[HSE06@PBE] Zn2CdCaO4 [P3m1]: calculated band gap = 2.2 eV
[SG4] Ta3Zr2CN4 [P3m1]: formation energy = -1.1 eV/atom
[AK13] carbon bisulfide [P4_2/mnm], at a pressure of 1.5 GPa: calculated band gap = 3.1 eV
[MACE-MPA-0 (machine-learned potential)] Pd4LaCa3 [P4/mmm]: volume = 23 Å³/atom
[r2SCAN] AuMn5 [Cmmm]: density = 8.525 g/cm³, mean distance to the nearest neighbour = 2.735 Å, lattice constant a = 4.011 Å, lattice constant b = 11.43 Å, lattice constant c = 4.009 Å, mean distance from the Au site to its 12 nearest neighbours = 2.801 Å
[MACE-MPA-0 (machine-learned potential)] SnIn7Cu4Ni2 [Pm] (remark: without LO-TO splitting): highest zone-center phonon frequency = 207 cm-1
[WC] PtSnO4 [P2/m]: shear modulus (Hill average) = 78.95 GPa, Young's modulus (Hill average) = 206.5 GPa, Poisson's ratio (Hill average) = 0.308, longitudinal speed of sound in a polycrystal = 5.606 km/s, transverse speed of sound in a polycrystal = 2.954 km/s
[r2SCAN] WNi4Al [F-43m] (remark: doubtful): net magnetic moment = 0.2 μB/atom
[PBEsol+DMFT] spinel MgV2O4 [Fd-3m] (remark: not the ground state): largest lasting moment of a d shell in the paramagnet = 1.914 μB, largest instantaneous moment of a d shell = 2.139 μB
[PBEsol] Ga4NAs3 [P3m1], in the unit cell of Ga4NP3: density of states within about 0.2 eV of the Fermi level = 0.072 states/eV per atom
[rVV10] carbon dioxide [Cmce], at a pressure of 0.5 GPa: hole mass (harmonic mean over directions) = 2.624 m_e
[PBEsol] Ir2Ru4Nb3Hf3 [P4/mmm]: lowest optical phonon at the zone centre (negative if imaginary) = -83.85 cm⁻¹
[MS2] Ca2SnBiO6 [R3] (remark: doubtful: it includes the strain energy of another functional's geometry): formation energy = -2.2 eV/atom
[PBEsol] RhFeBaO6 [P312], at a pressure of 1.5 GPa (remark: doubtful): density of states within about 0.2 eV of the Fermi level = 0.246 states/eV per atom, spin polarisation near the Fermi level = 45.19 %, largest spin moment on one atom = 1.757 μB
[MACE-MPA-0 (machine-learned potential)] AlGaMgS3Se [Cc]: shear modulus (Hill average) = 19.25 GPa, Young's modulus (Hill average) = 49.30 GPa, highest zone-centre vibration of the computed cell = 474.9 cm⁻¹, energy relative to the P1 order = 33.74 meV/atom, Poisson's ratio (Hill average) = 0.280, longitudinal speed of sound in a polycrystal = 4.606 km/s
[r2SCAN] La2AgPtGa4Al8 [I4/mmm]: bulk modulus = 92 GPa
[r2SCAN] Ga2Rh3Mn [P-3m1], parallel spins: net magnetic moment = 0.8 μB/atom
[PBEsol] Mn4GaGe3 [R3], +1.2% biaxial strain in the (10-10) plane: volume = 13 Å³/atom
[PET-OMAD-S (machine-learned potential)] SnInCu [Fmm2]: shear modulus (Hill average) = 19.29 GPa, Young's modulus (Hill average) = 52.60 GPa, highest zone-centre vibration of the computed cell = 171.2 cm⁻¹, energy relative to the P42/mmc order = -0.002 meV/atom, Poisson's ratio (Hill average) = 0.363, longitudinal speed of sound in a polycrystal = 3.388 km/s
[WC] HfVS4 [I-4], ferromagnetically ordered (remark: doubtful: it includes the strain energy of another functional's geometry): formation energy = -0.9 eV/atom
[SevenNet-l3i5 (machine-learned potential)] Pt2Co3Mo3 [Pmm2]: formation energy = -0.1 eV/atom
[r2SCAN] TaPd6Zn [P4/mmm], at 9 GPa: lattice constant a = 3.868 Å, lattice constant c = 7.628 Å, density = 12.87 g/cm³, mean distance to the nearest neighbour = 2.713 Å, shortest distance from Zn to its first shell of neighbours = 2.722 Å, longest distance from Zn to its first shell of neighbours = 2.735 Å
[r2SCAN+SOC] Sc3GeN [Pm-3m], at 3 GPa: density of states within about 0.2 eV of the Fermi level = 0.543 states/eV per atom
[r2SCAN] CaSr4Ba [Amm2]: lattice constant a = 7.069 Å, lattice constant b = 12.88 Å, lattice constant c = 7.377 Å, density = 2.611 g/cm³, mean distance to the nearest neighbour = 4.219 Å